crystal & space group & method & volume [Å³/atom] \\
\hline
AsCoNiO$_{6}$ & P$\bar{3}$1c, trigonal & r2SCAN+U & 9 \\